First-principles data

PET-MAD-S 1.6 (machine-learned potential) predicts that CsPN2 (Fd-3m) (remark: without LO-TO splitting) has a highest zone-center phonon of 1173 cm⁻¹.